First-principles data

binary-encounter-Bethe (BEB) theory on G0W0 levels//ωB97X-D3(BJ) run on gaseous CoI, name: cobalt monoiodide (remark: not checked against measurements) finished: total cross section for ionization by electron impact at 70 eV = 9.11 Å², total cross section for ionization by electron impact at 100 eV = 9.03 Å², total cross section for ionization by electron impact at 200 eV = 7.64 Å², total cross section for ionization by electron impact at 500 eV = 4.86 Å², total cross section for ionization by electron impact at 1000 eV = 3.06 Å²
binary-encounter-Bethe (BEB) theory on G0W0 levels//ωB97X-D3(BJ) run on gaseous SiMe2(NMe2)2, name: bis(dimethylamino)dimethylsilane (remark: not checked against measurements) finished: total cross section for ionization by electron impact at 70 eV = 27.3 Å², total cross section for ionization by electron impact at 100 eV = 26.4 Å², total cross section for ionization by electron impact at 200 eV = 20.7 Å², total cross section for ionization by electron impact at 500 eV = 12.0 Å², total cross section for ionization by electron impact at 1000 eV = 7.22 Å²
binary-encounter-Bethe (BEB) theory on G0W0 levels//ωB97X-D3(BJ) run on gaseous Si(nBu)Cl2, name: butyldichlorosilicon (remark: not checked against measurements) finished: total cross section for ionization by electron impact at 70 eV = 21.7 Å², total cross section for ionization by electron impact at 100 eV = 20.7 Å², total cross section for ionization by electron impact at 200 eV = 16.0 Å², total cross section for ionization by electron impact at 500 eV = 9.15 Å², total cross section for ionization by electron impact at 1000 eV = 5.49 Å²
binary-encounter-Bethe (BEB) theory on G0W0 levels//ωB97X-D3(BJ) run on gaseous LuOF, name: fluorooxolutetium (remark: not checked against measurements) finished: total cross section for ionization by electron impact at 70 eV = 7.98 Å², total cross section for ionization by electron impact at 100 eV = 8.28 Å², total cross section for ionization by electron impact at 200 eV = 7.52 Å², total cross section for ionization by electron impact at 500 eV = 5.26 Å², total cross section for ionization by electron impact at 1000 eV = 3.57 Å²
binary-encounter-Bethe (BEB) theory on G0W0 levels//ωB97X-D3(BJ) run on gaseous SnH3(tBu), name: (tert-butyl)trihydridotin (remark: not checked against measurements) finished: total cross section for ionization by electron impact at 70 eV = 17.2 Å², total cross section for ionization by electron impact at 100 eV = 16.3 Å², total cross section for ionization by electron impact at 200 eV = 12.5 Å², total cross section for ionization by electron impact at 500 eV = 7.10 Å², total cross section for ionization by electron impact at 1000 eV = 4.25 Å²
binary-encounter-Bethe (BEB) theory on G0W0 levels//ωB97X-D3(BJ) run on gaseous TeOCl, name: chlorooxotellurium (remark: not checked against measurements) finished: total cross section for ionization by electron impact at 70 eV = 9.64 Å², total cross section for ionization by electron impact at 100 eV = 9.28 Å², total cross section for ionization by electron impact at 200 eV = 7.24 Å², total cross section for ionization by electron impact at 500 eV = 4.19 Å², total cross section for ionization by electron impact at 1000 eV = 2.52 Å²
binary-encounter-Bethe (BEB) theory on G0W0 levels//ωB97X-D3(BJ) run on gaseous VH4, name: vanadium tetrahydride (remark: not checked against measurements) finished: total cross section for ionization by electron impact at 70 eV = 5.93 Å², total cross section for ionization by electron impact at 100 eV = 5.76 Å², total cross section for ionization by electron impact at 200 eV = 4.63 Å², total cross section for ionization by electron impact at 500 eV = 2.78 Å², total cross section for ionization by electron impact at 1000 eV = 1.70 Å²
binary-encounter-Bethe (BEB) theory on Hartree-Fock orbitals with an ωB97M-V threshold run on gaseous Hf(OMe)4(SMe2), name: (dimethyl sulfide)tetramethoxohafnium (remark: not checked against measurements) finished: total cross section for ionization by electron impact at 70 eV = 30.0 Å², total cross section for ionization by electron impact at 100 eV = 29.8 Å², total cross section for ionization by electron impact at 200 eV = 24.3 Å², total cross section for ionization by electron impact at 500 eV = 14.5 Å², total cross section for ionization by electron impact at 1000 eV = 8.89 Å²